{"compound": "tetragonal Ti2Ge", "space_group": "I4/mmm", "method": "r2SCAN+rVV10", "bulk modulus K [GPa]": 133}
{"compound": "AgFeMo2O8", "space_group": "C2/c", "method": "r2SCAN+rVV10", "density ρ [g/cc]": 4.72, "energy above the convex hull of competing phases [meV/atom]": 35, "cohesive energy [eV/atom]": 5.36}
{"compound": "Ag2AuBr6", "space_group": "P21/c", "method": "DFT (r2SCAN)", "rigidity modulus [GPa]": 6, "Young's modulus of elasticity [GPa]": 15}
{"compound": "orthorhombic Ti3GeO8", "space_group": "C222", "system": "point defect Sc_Ge", "method": "the study of a defect (r2SCAN, against HSE06's band edges)", "defect formation energy for a midgap Fermi level, minimized over the allowed atomic chemical potentials [eV]": 0.74}
{"compound": "monoclinic PdCd4Ag8Ge3Te12Se4", "space_group": "Cm", "method": "r2SCAN+rVV10", "net magnetic moment μ [Bohr magnetons per atom]": 0.00}
{"compound": "triclinic ZnSrB2O5", "space_group": "P-1", "method": "DFT (r2SCAN)", "density ρ [g/cc]": 4.02, "energy above the convex hull of competing phases [meV/atom]": 72, "cohesive energy [eV/atom]": 5.85}
{"compound": "YNi4Ge2", "space_group": "P42/mnm", "system": "(201) surface, no spin", "method": "DFT (r2SCAN)", "surface energy γ [J m⁻²]": 1.64}
{"compound": "monoclinic Ti4Ca3SrO12", "space_group": "Pm", "method": "DFT (r2SCAN)", "net magnetic moment μ [Bohr magnetons per atom]": 0.00}
{"compound": "hexagonal Hg4Zr5", "space_group": "P63/mcm", "method": "DFT (r2SCAN)", "bulk modulus K [GPa]": 110}
{"compound": "triclinic Sc5Cu5O13", "space_group": "P1", "method": "DFT (r2SCAN)", "rigidity modulus [GPa]": 63, "Young's modulus of elasticity [GPa]": 165}
{"compound": "Li18Ta18CO36", "space_group": "P-6m2", "system": "no spin", "method": "DFT (r2SCAN)", "density ρ [g/cc]": 9.41, "cohesive energy [eV/atom]": 6.27}
{"compound": "trigonal Ga3Co2", "space_group": "P-3m1", "system": "(01-11) facet", "method": "DFT (r2SCAN)", "surface energy γ [J m⁻²]": 1.41}
{"compound": "cubic CuBC4N4", "space_group": "P-43m", "system": "point defect Be_B", "method": "the study of a defect (r2SCAN, along one configuration coordinate)", "HR factor of the defect": 12.6, "room-temperature linewidth of the acceptor emission band [eV]": 0.48}
{"compound": "orthorhombic PbNi5Sc12", "space_group": "Immm", "method": "DFT (r2SCAN)", "formation energy per atom [eV/atom]": -0.39}
{"compound": "tetragonal SnMgCu2Te4", "space_group": "I-42m", "method": "the study of doping limits (r2SCAN, against HSE06's band edges)", "n-type pinning energy below the CBM [eV]": 0.38, "p-type pinning level E_pin − E_VBM [eV]": 0.06}
{"compound": "CrTa2O6", "space_group": "P42/mnm", "method": "r2SCAN+rVV10", "computed Eg [eV]": 0.28}